Crystal, Space group, Functional, Result
C4H16Cd2O15S, C2/c, r2SCAN+rVV10, "m*h,b 8.7 m0; effective hole mass along the ab-plane normal 20 m0; hole effective mass along the a axis 38 m0"
BaV(BO3)2, R-3, r2SCAN+U, V magnetic moment 0.84 Bohr magnetons